| formula | system | theory | remark | result |
|---|---|---|---|---|
| a free-standing (101) film of 8 cation layers cut from polar orthorhombic (Pca21) ZrO2 | polar axis c, at +3% biaxial strain, with 1 × (OH⁻ added on the positive face and H⁺ added on the negative face) per 39 Å² cell | PBEsol on r²SCAN+rVV10 geometries | not checked against measurements; the bare film is only metastable | energy change from the bare film (per pair of charges put on the faces, taking up H2O, negative if favorable) -2.038 eV |
| a free-standing (110) film of 6 cation layers cut from tetragonal (P42/nmc) Hf0.5Zr0.5O2 | indexed on a 3.6 × 3.6 × 5.2 Å cell, Hf and Zr in alternate planes, with 1 HCl taken up on each face per 26 Å² cell | r²SCAN+rVV10 | not checked against measurements; the bare film is only metastable; it may have no barrier to the lower form; only metastable | energy change from the bare film (per HCl taken up, negative if favorable) -1.950 eV |
| freestanding HfO2 membrane with (100) faces and 6 cation layers, derived from the polar oIII polymorph (Pca2_1) | polar axis c, with 2 HF taken up on each face per 25 Å² cell | r²SCAN+rVV10 | not checked against measurements; the bare film is only metastable | energy change from the bare film (per HF taken up, negative if favorable) -2.233 eV |